DFT results

TiN (Fm3̄m, cubic), ordered alloy formed by replacing 1 out of every 8 Ti atoms with Ir, neutral Ti7IrN8 cell of symmetry Fm-3m, in tension along [100], other stresses relaxed | RPBE | tensile Cauchy stress σ at a strain of 25% 19.6 GPa | tensile Cauchy stress σ at a strain of 27.5% 19.0 GPa
AlN (F4̄3m, cubic), under [111] uniaxial tensile stress | RPBE | tensile Cauchy stress σ at a strain of 13.8% 36.0 GPa | tensile Cauchy stress σ at a strain of 15% 35.9 GPa | tensile Cauchy stress σ at a strain of 15.6% 35.1 GPa | tensile Cauchy stress σ at a strain of 16.2% 34.3 GPa | tensile Cauchy stress σ at a strain of 17.5% 32.2 GPa
Ru (Fm-3m), under a constant hydrostatic pressure of 8 GPa, in tension along [111], other stresses relaxed, stress and strain counted from the hydrostatic state | GGA-PBEsol (remark: past the first instability in r2SCAN) | tensile Cauchy stress σ at a strain of 20% 61.3 GPa | tensile Cauchy stress σ at a strain of 22.5% 60.8 GPa | tensile Cauchy stress σ at a strain of 25% 59.5 GPa
SiO₂ (P4₁2₁2, tetragonal), α-cristobalite structure, tension along [100] under uniaxial stress | GGA-PBEsol (remark: the structure may change to another form before the highest stress) | tensile Cauchy stress σ at a strain of 7.8% 4.94 GPa | tensile Cauchy stress σ at a strain of 8.1% 5.46 GPa | tensile Cauchy stress σ at a strain of 8.8% 6.40 GPa | tensile Cauchy stress σ at a strain of 10% 8.30 GPa | tensile Cauchy stress σ at a strain of 12.5% 11.8 GPa | tensile Cauchy stress σ at a strain of 15% 15.7 GPa
NbN (Fm3̄m, cubic), uniaxial strain ⊥ (111), zero transverse strain | GGA-PBEsol (remark: in r2SCAN the structure is unstable, or nearly so, even before it's strained) | tensile Cauchy stress σ at a strain of 54% 85.6 GPa | tensile Cauchy stress σ at a strain of 57% 84.9 GPa | tensile Cauchy stress σ at a strain of 60% 83.6 GPa
W (Im-3m), ordered alloy with Zr on 1 of 16 W sites, neutral W15Zr cell of symmetry Pm-3m, in tension along [100], other stresses relaxed | r2SCAN meta-GGA | tensile Cauchy stress σ at a strain of 15% 30.9 GPa | tensile Cauchy stress σ at a strain of 17.5% 30.6 GPa | tensile Cauchy stress σ at a strain of 20% 28.8 GPa
NbP (I41md), NbAs-type structure, in tension along [001], other stresses relaxed | r2SCAN meta-GGA | tensile Cauchy stress σ at a strain of 1% 2.16 GPa | tensile Cauchy stress σ at a strain of 2.5% 5.21 GPa | tensile Cauchy stress σ at a strain of 5% 9.94 GPa | tensile Cauchy stress σ at a strain of 7.5% 14.1 GPa | tensile Cauchy stress σ at a strain of 10% 17.9 GPa | tensile Cauchy stress σ at a strain of 12.5% 21.5 GPa